Formula & Space group & Case & Functional & Remark & Result \\
\hline
gas-phase ion-pair formation e⁻ + 4-ClC6H4NH2 → C6H5ClN⁺ (SMILES [NH]c1ccc(Cl)cc1) + H⁻ + e⁻ & - & parent molecule: 4-chloroaniline & PBE0-D3(BJ)//ωB97X-D3(BJ) & not checked against measurements & thermochemical threshold energy at 0 K 11.11 eV \\
amorphous InGaZnO4 with 6.9 OH per nm² & - & Sn atom (bonded to 4 N, and to O of the surface) of intact adsorbed Sn(NMe2)4, coverage 0.86 per nm² & PBEsol ΔSCF on r2SCAN+rVV10 geometries & not checked against measurements; one small patch, and a learned potential made the glass; the surface is metastable, as it has a lower form; at best metastable, as a reacted form is lower & core-level Sn 3d5/2 binding-energy shift (relative to Sn bonded to 4 N in gaseous Sn(NMe2)4) 0.21 eV \\
(0001)-cut slab of B4 (wurtzite, P63mc) GaN with 3 cationic layers and vacuum on both sides & - & adsorption of OH⁻ at the positive polar face and H⁺ at the opposite face, each at an areal density of 3 per 35 Å², 2×2 cell & LDA on r2SCAN+rVV10 geometries & not checked against measurements; sensitive to the arrangement of H & vacuum level at the polarization's positive face minus that at its negative face 2.41 eV \\
IrAl & Pm-3m & F on Al's site & PBEsol & not checked against measurements; may not be converged with the cell's size & formation energy relative to that of F's most stable site (extreme Ir-rich limit, where a native defect costs no energy) 1.32 eV; formation energy relative to that of F's most stable site (extreme Al-rich limit, where a native defect costs no energy) 1.66 eV; formation energy relative to that of F's most stable site (chemical potentials midway between their two extremes) 1.49 eV \\
a-InGaZnO (In:Ga:Zn = 1:2:1) & - & O atom (bonded to 3 Ga at 1.85 to 1.92 Å), defect-free quenched configuration #2 & r2SCAN with semicore states & such values missed their lab check; a learned potential made the glass & quadrupole coupling C_Q of ¹⁷O 4.12 MHz \\
HF attack on an YCl2(H2O)-OY(OH)2(H2O) cluster representing Y2O3 with Y–O bond rupture in aqueous medium & - & 3 added explicit waters, c(etchant) = 1 mol/L, via initial addition of the new group to the metal & ωB97M-V/SMD//B3LYP-D4 & this method missed its lab check; includes the metal's uptake of water; the metal may hold too few waters; forms with a further bridge, which can be much lower, were left out & Gibbs energy of the reactant complex relative to the separated reactants (25 °C) -116.6 kJ/mol; Gibbs energy of the first transition state relative to the separated reactants (Y-F forms, 25 °C) -95.9 kJ/mol; Gibbs energy of the first intermediate relative to the separated reactants (with the bond whole and a new group other than water on the metal, 25 °C) -133.9 kJ/mol; Gibbs energy of the second transition state relative to the separated reactants (2 H transfers, 25 °C) -93.6 kJ/mol; Gibbs energy of the second intermediate relative to the separated reactants (with the bond whole and a new group other than water on the metal, 25 °C) -94.4 kJ/mol; Gibbs energy of the third transition state relative to the separated reactants (Y-O breaks, 25 °C) -87.7 kJ/mol \\
fcc Cu/fcc Rh (111) interface & - & bottom-to-top order, 16:13 surface-cell match, maximum strain 2.2%, 14° twist between close-packed rows of successive crystals & r2SCAN & an idealized interface & interlayer spacing (between the lower Cu and the upper Rh) 2.24 Å; shortest Cu-Rh distance (between the lower Cu and the upper Rh) 2.43 Å \\
Hf(NEt2)4 adsorbed on bare β-Mo2N(001) & - & molecularly adsorbed at 0.69 per nm² & r2SCAN+rVV10 & the surface is metastable, as it has a lower form & deformation energy of the surface 0.85 eV; deformation energy of the adsorbate 3.41 eV; interaction energy of the deformed adsorbate and surface -7.43 eV; nonlocal dispersion term of the adsorption energy -1.94 eV \\